r2SCAN+rVV10 predicts that a surface Mg atom (bonded to 5 O, and to W of the adsorbate; level with the adsorbate-free surface's top heavy atom) beside intact adsorbed W(CO)6 on bare MgO(100) surface (surface concentration Γ = 0.71 nm⁻²) has a min. Mg-O bond distance of 2.01 Å, a maximum Mg–O bond length of 2.12 Å and a bond length between surface Mg and adsorbate W of 3.40 Å.